{"compound": "amorphous InGaZnO4", "system": "O atom (neighbours Zn at 1.92 Å (which has 5 O), Zn at 2.00 Å (4 O), In at 2.09 Å (6 O), In at 2.51 Å (6 O); 2.52 Å from the defect) at interstitial H (charge 0; as H on metal; nearest metals Zn at 1.7 Å, In at 2.1 Å, In at 2.7 Å, In at 3.1 Å and Ga at 3.3 Å)", "method": "r2SCAN", "remark": "a learned potential made the glass; the structure isn't a minimum in HSE06; this form is never the stable one in HSE06", "s-orbital spin population in the atom's PAW sphere [electrons]": 0.004, "p-projected spin density integrated over the atomic PAW sphere [electrons]": 0.089}